Computed values

Q: What does HSE12s give for a palladium-on-gold substitution (Pd_Au) in BaAu₂Ga₂ in I4/mmm (1 in 10)?
A: The density of states within about 0.4 eV of the Fermi energy is 0.461 states/eV per atom.

Q: What does r2SCAN+rVV10 give for Al substituting for Ni in Ni2PTe2 in P63/mmc (1 in 12)?
A: The density of states within about 0.4 eV of the Fermi energy is 0.474 states/eV per atom.